DFT results

Calculations on InMe3 adsorbed on amorphous Si3N4 with 4.3 NH2 and 4.3 NH per nm² (coverage 0.86 per nm², reacted: split into InC2H6 (on N) and CH3 (on Si), 1 In-C bond opened) with r2SCAN+rVV10 (remark: not checked against measurements; one small patch, and a learned potential made the glass; the surface is metastable, as it has a lower form; other products may be lower) yield an adsorption energy with surface reaction, referenced to the gas-phase molecule (exothermic negative) of -2.53 eV.